First-principles data

low-density amorphous InGaZnO4 (5.53 g/cm³), O atom (bonded to 1 In, 1 Ga and 1 Zn; 3.10 Å from the defect) at interstitial H (charge +1; as a hydroxyl; nearest metals Zn at 2.5 Å, Zn at 2.5 Å, In at 2.8 Å, Zn at 3.4 Å and In at 3.5 Å) by r²SCAN (remark: such values missed their lab check; a learned potential made the glass) => oxygen-17 quadrupolar coupling C_Q 4.61 MHz, quadrupolar asymmetry 0.59